compound  space group  system  method  remark  result
β-Si3N4(0001) terminated with 6.0 NH2 and 6.0 NH groups per nm²  -  reaction N-H* + N-SiHCl2* → (N)2SiHCl* + HCl (later ligand exchange; following N-H* + SiHCl3 → N-SiHCl2* + HCl; the grafted Si is bonded to one NH of the surface), cell cross-section 1.50 nm² parallel to the surface  ωB97M-V//r²SCAN+rVV10  r2SCAN+rVV10 missed its lab check on barriers; a higher saddle may lie on the way; the saddle covers only a later part of the step; the saddle covers only part of the step  reverse activation barrier measured from the adsorbed final state 0.38 eV
a-InZnO (In:Zn = 1:1)  -  O atom (bonded to 1 In and 3 Zn; to 1 In and 2 Zn without the defect; 3.95 Å from the defect) at an O vacancy (charge +2; the missing O was bonded to 1 In and 2 Zn; nearest metals Zn at 2.1 Å, Zn at 2.1 Å, In at 2.5 Å, In at 3.4 Å and Zn at 3.5 Å)  r²SCAN  such values missed their lab check; a learned potential made the glass  ¹⁷O quadrupolar coupling constant C_Q 2.27 MHz; asymmetry parameter η of the electric field gradient tensor 0.37
AlH3(N(CH3)3)* → AlH2(N(CH3)3)* + H* on Al-terminated Ni2Al3(10-11)  -  -  harmonic transition-state theory on rev-vdW-DF2  this method missed its lab check on barriers  log10 k_f(200 °C) in s⁻¹ 9.1; log10 k_f(300 °C) in s⁻¹ 9.9; log10 k_f(400 °C) in s⁻¹ 10.5; base-10 logarithm of the per-site reverse rate constant in s⁻¹ at 300 °C and unit coverages 9.9; log10 of the fraction of gas-phase collisions with the surface that lead to reaction at 300 °C 0.0
the reaction Si2H6* → 2 SiH3* on Ir(111) precovered with 2.5 Me-amd per nm²  -  1.61 nm² cell, Me-amd: N,N'-dimethylacetamidinate  rev-vdW-DF2  not checked against measurements; it may split as it lands; a bond is so stretched that an adsorbate may be little more than its pieces  reaction energy with each species adsorbed separately -3.65 eV
HfO2  Pca21  C on O's site next to Zr on Hf's site, charge -2, at a 4-fold site of O, C1 symmetry, atom: the defect's C, with 3 Hf and 1 Zr as neighbours  r²SCAN  -  ω_E (stiffest axis, all other atoms clamped) 808 cm^-1; ν̃_E (intermediate-stiffness axis, all other atoms fixed) 705 cm^-1; Einstein wavenumber along the softest principal axis (all other atoms fixed) 663 cm^-1
In-Ga-Zn oxide (amorphous, 1:1:2 metal atomic ratio)  -  O atom (of a hydroxyl; neighbours Ga at 1.90 Å (which has 4 O), In at 2.22 Å (6 O), In at 2.47 Å (6 O); H at 1.038 Å; 1.04 Å from the defect) at interstitial H (charge -1; as a hydroxyl; nearest metals Ga at 2.3 Å, Ga at 2.4 Å, In at 2.8 Å, In at 2.8 Å and Zn at 2.9 Å)  LAK ΔSCF on r²SCAN geometries  a learned potential made the glass; it may ionize in a larger cell; metals trap two of the electrons, and in HSE06 such forms are almost never as stable as charge +1; includes a lasting rearrangement of the glass; without the cell's charged background, about 0.2 eV higher per unit of positive charge  ΔE_B(O 1s) with respect to the pristine-film O average 1.41 eV
amorphous InGaZnO4 with 6.9 OH/nm²  -  band of the O-H stretch of hydrogen-bonded OH bonded to Ga and In (one mode per cell) at the reacting site after the step O-MoO2Cl* + H2O → O-MoO2(OH)* + HCl (earlier: MoO2Cl2 binds at O-H and loses Cl as HCl), cell covering 1.2 square nanometres  r²SCAN+rVV10  such values missed their lab check in r2SCAN+rVV10; one small patch, and a learned potential made the glass; the product may have lower forms; rough for a hydrogen-bonded group  anharmonic frequency (Morse estimate) 3389 cm^-1
an extra He atom in amorphous WSi2  -  in one cell, at the highest saddle of the easiest endless path, with nearby atoms W 1.81, Si 2.23, W 2.38 Å away, without zero-point energy  RPBE on rescaled r²SCAN geometries  not checked against measurements; for H in metallic glasses such barriers are mostly above the measured ones; a learned potential made the glass  activation energy of permeation per atom, from He gas 3.55 eV
gaseous Sc(NMe2)3  -  name: tris(dimethylamido)scandium  ωB97M-V//ωB97X-D3(BJ)  -  N 2p character of the orbital vacated on vertical ionization 73 %; H 1s character of the orbital vacated on vertical ionization 18 %; RMS radius of the orbital vacated by vertical ionization 1.8 angstrom
SiHI2 adsorbed on Ni-terminated δ-Ni2Si(100) (axes b < a < c) precovered with 22.9 Ni per nm²  -  1.05 nm² cell  rev-vdW-DF2  an adsorbed state may be short-lived  shortest adsorbate-to-substrate I–Ni bond distance 2.55 angstrom; shortest adsorbate-to-substrate Si–Ni bond distance 2.15 angstrom; shortest adsorbate-to-substrate H–Ni bond distance 1.61 angstrom; length of the longest I-Si bond within the adsorbed species 2.71 angstrom; intra-adsorbate Si–H bond length 1.68 angstrom
clean AlN(11-20)  -  reaction GeH4(g) → GeH3* + H* (dissociative adsorption; GeH3 goes to the N atom and H to the Al atom) at two bonded surface atoms (bare Al and bare N), 1.07 nm² cell  RPBE//r²SCAN+rVV10  r2SCAN+rVV10 missed its lab check on barriers  E(TS) − E(adsorbed reactants) 0.63 eV; barrier height measured from the separated reactants 0.66 eV; reverse barrier 0.99 eV
4H-silicon carbide  -  C_Si-Cl_C associate, 4H polytype, charge 0, spin 1/2, on the hexagonal site of C and the quasi-cubic site of Si, about Cs symmetry, nucleus: Si with 4 C at 1.88 to 1.89 Å, 2.65 Å from the atom with the most spin  DD-PBE0 on HSE06 geometries  -  Voronoi atomic spin population ρ 0.055 electrons